Calculated properties

Calculations on Cl on N's site beside Cl on N's site in free-standing monolayer h-BN with r2SCAN+rVV10 (remark: not checked against measurements) yield a binding energy Eb (isolated defects minus complex) for neutral pair from neutral constituents of 1.50 eV. With r2SCAN+rVV10, we obtain for a neighbouring Nb_Mo + O_Te defect pair in a free-standing 2H-MoTe2 monolayer (remark: not checked against measurements) a binding energy Eb (isolated defects minus complex) for neutral pair from neutral constituents of 0.39 eV.